Simulation summary

| Crystal | Space group | Case | Method | Remark | Result |
|---|---|---|---|---|---|
| TiZrO4 | I-4m2 | biaxially strained by -1% in the (001) plane | DFT-LDA | - | strain energy 2.264 meV/atom; mean in-plane stress (negative in compression) -2.766 GPa |
| AlNb4ZrN6 | P3m1 | - | GGA-PBEsol | - | calculated band gap 0.00 eV |
| TaBiSn2O6 | Fm-3m | - | GGA-PBE | doubtful | calculated minimum direct band gap 0.834 eV |
| Si3Ge5 | P-43m | - | DFT-LDA | - | mean atomic volume 20.9 A^3/atom |